{"formula": "scandium(III) sulfide (Sc2S3)", "sg": "P-1", "experimental value": "Sc2S3 (Fddd): formation enthalpy = -2.4284 eV/atom (298 K)", "xc": "r2SCAN", "ΔH_f [eV atom⁻¹]": -2.2}
{"formula": "Pt50SnBi", "sg": "R-3", "xc": "r2SCAN", "ρ_calc [g/cm^3]": 20.73, "decomposition energy ΔE_d (compound minus competing phases) [meV per atom]": 21, "E_coh [eV atom⁻¹]": 5.59, "DOS at E_F [per eV per atom]": 1.64}